First-principles data

harmonic transition-state theory on RPBE//rev-vdW-DF2 run on reaction SiClCH3* → SiCH3* + Cl* on Si-terminated ZrSi2(021) (axes c < a < b) finished: log10 of the forward rate constant in s⁻¹ at 200 °C = 7.6, log10 of the forward rate constant in s⁻¹ at 300 °C = 8.5, log10 of the forward rate constant in s⁻¹ at 400 °C = 9.1, log10 of the reverse rate constant in s⁻¹ at 300 °C, per site at unit coverages = 2.6
harmonic transition-state theory on rev-vdW-DF2 run on the reaction W(C2H5)Cl4* → WCl4* + C2H5* on W(110) (remark: this method missed its lab check on barriers; only an estimate, as no saddle converged) finished: log10 of the forward rate constant in s⁻¹ at 200 °C = 9.3, log10 of the forward rate constant in s⁻¹ at 300 °C = 9.9, log10 of the forward rate constant in s⁻¹ at 400 °C = 10.3, log10 of the reverse rate constant in s⁻¹ at 300 °C, per site at unit coverages = 3.7
harmonic transition-state theory on RPBE//rev-vdW-DF2 run on CCCCC* → CCCC* + C* on Mo(321) finished: log10 of the forward rate constant in s⁻¹ at 200 °C = 5.8, log10 of the forward rate constant in s⁻¹ at 300 °C = 7.1, log10 of the forward rate constant in s⁻¹ at 400 °C = 8.0, log10 of the reverse rate constant in s⁻¹ at 300 °C, per site at unit coverages = 6.5
harmonic transition-state theory on RPBE//rev-vdW-DF2 run on Cu(CH3)* + H* -> Cu* + CH4* on copper(111) (remark: the saddle is only one stage's, and another may be higher; DFT didn't follow the whole path) finished: lg(kf/s⁻¹) at 200 °C, site-normalised, unit coverages = 4.9, lg(kf/s⁻¹) at 300 °C, site-normalised, unit coverages = 6.4, lg(kf/s⁻¹) at 400 °C, site-normalised, unit coverages = 7.4, log10 of the reverse rate constant in s⁻¹ at 300 °C, per site at unit coverages = -0.3
harmonic transition-state theory on r2SCAN+rVV10//rev-vdW-DF2 run on RhH(PF3)* → RhH* + PF3* on Al/Rh-terminated RhAl(110) (remark: the same calculation in rev-vdW-DF2 missed its lab check on barriers; the barrier may be too low, as DFT didn't follow the whole path; an earlier saddle may be higher) finished: log10 of the forward rate constant in s⁻¹ at 200 °C = 2.4, log10 of the forward rate constant in s⁻¹ at 300 °C = 4.2, log10 of the forward rate constant in s⁻¹ at 400 °C = 5.5, log10 of the reverse rate constant in s⁻¹ at 300 °C, per site at unit coverages = 6.4
harmonic transition-state theory on r2SCAN+rVV10//rev-vdW-DF2 run on SiO* + * → O* + Si* on Al/Co-terminated CoAl(110), with * a surface site (remark: the same calculation in rev-vdW-DF2 missed its lab check on barriers; the slab's lower magnetic state isn't used) finished: log10 of the forward rate constant in s⁻¹ at 200 °C = 8.9, log10 of the forward rate constant in s⁻¹ at 300 °C = 9.6, log10 of the forward rate constant in s⁻¹ at 400 °C = 10.0, log10 of the reverse rate constant in s⁻¹ at 300 °C, per site at unit coverages = 8.8, log10 of the reactive sticking coefficient at 300 °C = 0.0
harmonic transition-state theory on rev-vdW-DF2 run on formation of CHCHCCH* and CH* from CHCHCHCCH* on (10-11)-oriented hexagonal MoSi2 with a terminating Si layer (remark: this method missed its lab check on barriers) finished: log10 of the forward rate constant in s⁻¹ at 200 °C = -0.5, log10 of the forward rate constant in s⁻¹ at 300 °C = 2.0, log10 of the forward rate constant in s⁻¹ at 400 °C = 3.6, log10 of the reverse rate constant in s⁻¹ at 300 °C, per site at unit coverages = 0.2
harmonic transition-state theory on RPBE//rev-vdW-DF2 run on reaction Ta(NH3)Cp(CO)* → TaCp(CO)* + NH3* on N-terminated ε-TaN(10-11) (remark: the barrier may be far too high, as the path may not begin at the reactant's lowest pose) finished: log10 of the forward rate constant in s⁻¹ at 200 °C = 13.0, log10 of the forward rate constant in s⁻¹ at 300 °C = 13.1, log10 of the forward rate constant in s⁻¹ at 400 °C = 13.1, log10 of the reverse rate constant in s⁻¹ at 300 °C, per site at unit coverages = -0.8
harmonic transition-state theory on optB88-vdW//rev-vdW-DF2 run on decomposition of CH3CH2OH* to CH3CH2O* + H* on the (0001) surface of ruthenium precovered with ethylbenzene at 1.3 molecules per square nanometer, 1.59 nm² cell, PhEt: ethylbenzene (remark: the same calculation in rev-vdW-DF2 missed its lab check on clean surfaces' barriers) finished: log10 of the forward rate constant in s⁻¹ at 200 °C = 7.3, log10 of the forward rate constant in s⁻¹ at 300 °C = 8.3, log10 of the forward rate constant in s⁻¹ at 400 °C = 9.0, log10 of the reverse rate constant in s⁻¹ at 300 °C, per site at unit coverages = 2.3
harmonic transition-state theory on RPBE//rev-vdW-DF2 run on splitting of surface-bound BCl into adsorbed boron and chlorine atoms on Rh(111) finished: log10 of the forward rate constant in s⁻¹ at 200 °C = -1.7, log10 of the forward rate constant in s⁻¹ at 300 °C = 0.7, log10 of the forward rate constant in s⁻¹ at 400 °C = 2.4, log10 of the reverse rate constant in s⁻¹ at 300 °C, per site at unit coverages = 6.6
harmonic transition-state theory on r2SCAN+rVV10//rev-vdW-DF2 run on reaction Hf(NH3)CpCl2* → Hf(NH3)CpCl* + Cl* on Hf/N-terminated HfN(100) (remark: the same calculation in rev-vdW-DF2 missed its lab check on barriers; the program warned about an electronic state) finished: log10 of the forward rate constant in s⁻¹ at 200 °C = 9.8, log10 of the forward rate constant in s⁻¹ at 300 °C = 10.4, log10 of the forward rate constant in s⁻¹ at 400 °C = 10.8, log10 of the reverse rate constant in s⁻¹ at 300 °C, per site at unit coverages = 8.7
harmonic transition-state theory on optB88-vdW//rev-vdW-DF2 run on the reaction Al(N(CH3)2)Cl2* → AlCl2* + N(CH3)2* on Al/Ir-terminated IrAl(110) (remark: the same calculation in rev-vdW-DF2 missed its lab check on barriers) finished: log10 of the forward rate constant in s⁻¹ at 200 °C = 2.5, log10 of the forward rate constant in s⁻¹ at 300 °C = 4.3, log10 of the forward rate constant in s⁻¹ at 400 °C = 5.6, log10 of the reverse rate constant in s⁻¹ at 300 °C, per site at unit coverages = 7.8, log10 of the reactive sticking coefficient at 300 °C = 0.0
harmonic transition-state theory on optB88-vdW//rev-vdW-DF2 run on the reaction Ti(NH2)CpCl2* → TiCpCl2* + NH2* on N/Ti-terminated TiN(100) (remark: the same calculation in rev-vdW-DF2 missed its lab check on barriers) finished: log10 of the forward rate constant in s⁻¹ at 200 °C = 4.9, log10 of the forward rate constant in s⁻¹ at 300 °C = 6.3, log10 of the forward rate constant in s⁻¹ at 400 °C = 7.3, log10 of the reverse rate constant in s⁻¹ at 300 °C, per site at unit coverages = 8.0
harmonic transition-state theory on optB88-vdW//rev-vdW-DF2 run on reaction Ir(EtCp)(chd)* → Ir(chd)* + (EtCp)* on Ir(111), chd: 1,3-cyclohexadiene (remark: the same calculation in rev-vdW-DF2 missed its lab check on barriers; DFT didn't follow the whole path; the saddle is mainly another motion than the bond's breaking) finished: log10 of the forward rate constant in s⁻¹ at 200 °C = 8.0, log10 of the forward rate constant in s⁻¹ at 300 °C = 8.8, log10 of the forward rate constant in s⁻¹ at 400 °C = 9.4, log10 of the reverse rate constant in s⁻¹ at 300 °C, per site at unit coverages = -15.5, log10 of the reactive sticking coefficient at 300 °C = 0.0
harmonic transition-state theory on rev-vdW-DF2 run on reaction Ru(cyclo[CH2CHCHCHCHCH])(C6H6)* → Ru(C6H6)* + cyclo[CH2CHCHCHCHCH]* on Ru/Si-terminated CsCl-type RuSi(110) (remark: this method missed its lab check on barriers) finished: log10 of the forward rate constant in s⁻¹ at 200 °C = 3.4, log10 of the forward rate constant in s⁻¹ at 300 °C = 5.4, log10 of the forward rate constant in s⁻¹ at 400 °C = 6.7, log10 of the reverse rate constant in s⁻¹ at 300 °C, per site at unit coverages = -6.1
harmonic transition-state theory on rev-vdW-DF2 run on HCN_ads → CH_ads + N_ads on silicon-terminated tetragonal WSi2(112) (remark: this method missed its lab check on barriers; the surface itself rearranges) finished: log10 of the forward rate constant in s⁻¹ at 200 °C = 3.6, log10 of the forward rate constant in s⁻¹ at 300 °C = 5.3, log10 of the forward rate constant in s⁻¹ at 400 °C = 6.5, log10 of the reverse rate constant in s⁻¹ at 300 °C, per site at unit coverages = -3.6, log10 of the reactive sticking coefficient at 300 °C = 0.0